Q: What does optB88-vdW give for Ta5Nb3N8 in Amm2 (remark: doubtful: it includes the strain energy of another functional's geometry)?
A: The excess enthalpy over a mechanical mixture of P63/mmc NbN and P63/mmc TaN is -3.053 meV atom⁻¹.